According to DFT (r2SCAN), LaAgOSe (space group P4/nmm, no. 129) has a formation energy of -2.22 eV per atom.
At the PET-OMAD-S (machine-learned potential) level, GaAlPBi (space group Pmm2, no. 25) shows a formation energy of -0.10 eV per atom.
At the PET-MAD-S 1.6 (machine-learned potential) level, CaRh$_{4}$P$_{3}$ (space group P4/mmm, no. 123) shows a formation energy of -0.99 eV per atom.
According to mBEEF, TiSnO$_{4}$ (space group I-4m2, no. 119) has a formation energy of -2.55 eV per atom.
At the WC level, half-Heusler NbIrGe shows a formation energy of -0.62 eV per atom.
At the DFT (r2SCAN) level, HgZnS$_{2}$ (space group Cm, no. 8) shows a formation energy of -0.60 eV per atom.
At the DFT (LDA) level, Cd2SiGeN4 (space group I-4) shows a formation energy of -0.75 eV per atom.
At the DFT (PBEsol) level, Ti$_{2}$PtAl$_{3}$ (space group P3m1, no. 156) shows a formation energy of -0.34 eV per atom.
At the r²SCAN+D3(BJ) level, NaAgGe$_{2}$H$_{6}$ (space group Pm, no. 6) (remark: doubtful: it includes the strain energy of another functional's geometry) shows a formation energy of 0.09 eV per atom.
At the TM level, BaAgGa$_{3}$ (space group I-4m2, no. 119) shows a formation energy of -0.40 eV per atom.
According to DFT (PBEsol), Nb2TiC3 (space group Immm) has a formation energy of -0.76 eV per atom.
Experiment gives YAlO3 (perovskite, Pnma) a formation enthalpy of -1813.4 kJ/mol (298 K). According to SevenNet-l3i5 (machine-learned potential), cubic perovskite YAlO$_{3}$ (space group Pm-3m, no. 221) has a formation energy of -3.19 eV per atom.
At the DFT (LDA) level, Cd$_{4}$SeTe$_{3}$ (space group Pm, no. 6) (remark: doubtful: it includes the strain energy of another functional's geometry) shows a formation energy of -0.37 eV per atom.
According to PET-OMat-S (machine-learned potential), CdAg2TiS4 (space group I-4) has a formation energy of -0.66 eV per atom.
At the DFT (LDA) level, HfTi3N4 (space group Pmm2) (remark: doubtful: it includes the strain energy of another functional's geometry) shows a formation energy of -2.06 eV per atom.
According to r²SCAN+rVV10, W$_{3}$S$_{2}$Se$_{4}$ (space group P3m1, no. 156) has a formation energy of -0.45 eV per atom.
According to PET-OMAD-S (machine-learned potential), BiInSe2 (space group R-3m) has a formation energy of -0.38 eV per atom.
At the r²SCAN+SOC level, Cs2Pb2I4ClBr (space group Amm2) shows a formation energy of -1.39 eV per atom.
At the RPA@r²SCAN level, HfTiOS (space group P-3m1) shows a formation energy of -1.87 eV per atom.
At the DFT (r2SCAN) level, LiVPd$_{2}$ (space group P4/mmm, no. 123) shows a formation energy of -0.29 eV per atom.
At the SevenNet-0 (machine-learned potential) level, Ti$_{2}$Ru$_{6}$B (space group Fm-3m, no. 225) shows a formation energy of -0.35 eV per atom.
At the optB88-vdW level, InGa$_{2}$Al$_{2}$P$_{5}$ (space group R3m, no. 160) (remark: doubtful: it includes the strain energy of another functional's geometry) shows a formation energy of -0.48 eV per atom.
At the hybrid DFT (HSE06) level, ZrIrAuIn (space group F-43m, no. 216) shows a formation energy of -0.53 eV per atom.
According to DFT (LDA), HfTi$_{3}$S$_{3}$Se$_{5}$ (space group P3m1, no. 156) (remark: doubtful: it includes the strain energy of another functional's geometry) has a formation energy of -1.35 eV per atom.
At the DFT (PBEsol) level, HfTiB$_{4}$ (space group Pmmm, no. 47) shows a formation energy of -1.08 eV per atom.
At the MACE-MPA-0 (machine-learned potential) level, SrPb$_{2}$SnO (space group P4/mmm, no. 123) shows a formation energy of -0.85 eV per atom.
According to r²SCAN-L, Mo$_{2}$IrRh (space group P4/mmm, no. 123) has a formation energy of -0.23 eV per atom.
According to hybrid DFT (HSE06), Ti$_{4}$CuInN$_{2}$ (space group P-6m2, no. 187) (remark: doubtful: it includes the strain energy of another functional's geometry) has a formation energy of -1.05 eV per atom.
According to AM05, CuGa$_{3}$P$_{2}$Se$_{2}$ (space group P-4m2, no. 115) has a formation energy of -0.43 eV per atom.
In experiments on Ni2Si (δ, orthorhombic, Pnma), the formation enthalpy is -33.6 kcal/mol. According to DFT (r2SCAN), Ni$_{2}$Si (space group Fm-3m, no. 225) has a formation energy of -0.39 eV per atom.
According to DFT (LDA), Sn$_{2}$H$_{3}$Br (space group Cmcm, no. 63) has a formation energy of -0.18 eV per atom.
At the hybrid DFT (HSE06) level, Ba$_{2}$Rh (space group P6$_{3}$mc, no. 186) shows a formation energy of -0.25 eV per atom.